PtN2 in Pa-3 was studied in DFT-r2SCAN, where its static dielectric constant equals 19. MgSiAs2 in Pna21 was studied in r2SCAN+D3(BJ), where its static dielectric constant equals 11. scheelite-type lutetium orthovanadate (+1% biaxial strain in the (110) plane) was studied in DFT-r2SCAN, where its static dielectric constant equals 16. Within DFT-PBEsol, monoclinic ZrGe₂O₆ in Cm is found to have a static dielectric constant of 32. Within DFT-r2SCAN, CaMg3Se4 in Cm (at 1 GPa) is found to have a static dielectric constant of 11. Within DFT-r2SCAN, NaLaRuH6 in F-43m (+2.25% shear strain between [001] and [110]) is found to have a static dielectric constant of 12. orthorhombic ZnCaBaSe₃ in Cmcm was studied in DFT-PBEsol, where its static dielectric constant equals 13. Within DFT-PBEsol, rhombohedral BiInAg₂Cl₆ in R3 is found to have a static dielectric constant of 17. tetragonal cadmium gallate in P4̄2m (+2.4% biaxial strain in the (001) plane, other dimensions held) was studied in DFT-PBEsol, where its static dielectric constant equals 8. tetragonal Zn₄BeSe₅ in I4̄m2 was studied in DFT-PBEsol, where its static dielectric constant equals 10. K2NiF4-type Rb2ZnF4 in I4/mmm was studied in DFT-r2SCAN, where its static dielectric constant equals 7. Within r2SCAN+D3(BJ), 2H delafossite silver aluminum oxide (+0.75% biaxial strain in the (11-20) plane) is found to have a static dielectric constant of 10. Within DFT-r2SCAN, monoclinic NaHF in C2/m is found to have a static dielectric constant of 3. tetragonal CdLi₂I₄ in P4̄2m (+2.4% biaxial strain in the (001) plane, other dimensions held) was studied in DFT-r2SCAN, where its static dielectric constant equals 6. Within DFT-PBEsol, triclinic AlPOS₃ in P1 is found to have a static dielectric constant of 7. monoclinic ZnBe₂Se₃ in Cc was studied in DFT-PBEsol, where its static dielectric constant equals 9. tetragonal CuPN₂ in I4̄2d (-1.2% uniaxial strain along [001]) was studied in DFT-r2SCAN, where its static dielectric constant equals 10. Within DFT-r2SCAN, orthorhombic CsBrF₂ in Pnnm (+1.5% biaxial strain in the (010) plane) is found to have a static dielectric constant of 5. Within DFT-r2SCAN, rhombohedral Ag₃Rb₃Sb₂ in R3̄m is found to have a static dielectric constant of 11. triclinic GaScZnSeS₂Te in P1 was studied in DFT-PBEsol, where its static dielectric constant equals 12. Within DFT-r2SCAN, pyrite-type GeN₂ in Pa3̄ (+1.5% biaxial strain in the (001) plane, other dimensions held) is found to have a static dielectric constant of 16. Within DFT-PBEsol, tetragonal AlGaSrS₄ in P4/nbm is found to have a static dielectric constant of 9. Within SG4, tetragonal Rb₂Cs₂OAt₂ in I4/mmm (remark: doubtful) is found to have a static dielectric constant of 8. Within DFT-PBEsol, Ca2HfZrGe2O10 in P-1 (remark: doubtful: the cell's symmetry or starting geometry may have kept it from a lower structure) is found to have a static dielectric constant of 27.